First-principles data

ordered Sn0.125Ge0.875 (#25) | HSE06 | ΔE_f 0.03 eV/atom